Within rev-vdW-DF2, atomic H adsorbed on Ni/Si-terminated NiSi(111) precovered with 1.7 CH2CHCH2 per nm² (1.16 nm² cell) is found to have a shortest interfacial H–Si bond, adsorbate H to surface Si of 1.51 Å.